{"formula": "Ga1 N2 Y1", "sg": "R-3m", "case": "on the lattice of YInN2", "xc": "DFT (LDA)", "computed bandgap [eV]": 1.2}
{"formula": "ZnSnO3", "sg": "R32", "xc": "rigid-ion Morse (force field)", "Hill shear modulus [GPa]": 75.69, "Young's modulus (Voigt–Reuss–Hill average) [GPa]": 196.2, "c11 [GPa]": 268.9, "c12 [GPa]": 112.9, "c13 [GPa]": 97.86, "c33 [GPa]": 286.0}
{"formula": "Mo1 Nb1 Pt4 W6", "sg": "Pm", "xc": "DFT-PBEsol", "min. Pt–1NN distance [Å]": 2.637, "first-shell Pt bond distance (max.) [Å]": 3.031}
{"formula": "Cd1 Fe4 P4 S1", "sg": "I4/mmm", "xc": "DFT-r2SCAN", "net spin moment [μB/atom]": 0.8}
{"formula": "Cd3ZnTe2Se2", "sg": "Pm", "case": "-2.25% biaxial strain in the (001) plane", "xc": "SCAN", "computed bandgap [eV]": 0.8}
{"formula": "O2 Ti1", "sg": "P6222", "xc": "GFN1-xTB (tight binding)", "computed min. direct gap [eV]": 3.199, "expt.": "O2 Ti1 (anatase, I41/amd): smallest direct gap = 3.5 eV"}
{"formula": "Cd3Zn3TeS2Se3", "sg": "P31m", "xc": "HSE06@PBE", "computed bandgap [eV]": 1.7}
{"formula": "ordered In0.5Ga0.5P0.625As0.375", "sg": "Cm", "case": "+1.6% uniaxial strain along [010]", "xc": "PBE+D3(BJ)", "mean atomic volume [A^3/atom]": 24}
{"formula": "alpha-Ga2O3", "xc": "DFT-PBEsol", "hole effective mass (harmonic mean over directions) [mₑ]": 1.351}
{"formula": "Co13 Fe4 Ho2", "sg": "R3m", "xc": "DFT-PBE", "remark": "4f levels left out", "computed band gap on the k-point mesh, which may exceed the true gap (0 if below 0.1 eV) [eV]": 0.00}
{"formula": "Ge1 O8 Si2 Zr1", "sg": "P2/m", "case": "-2% biaxial strain in the (100) plane", "xc": "DFT-r2SCAN", "hole effective mass (harmonic mean over directions) [mₑ]": 1.713}
{"formula": "S5 Te1 W3", "case": "sheet", "xc": "DFT-HSE06", "computed min. direct gap [eV]": 2.331}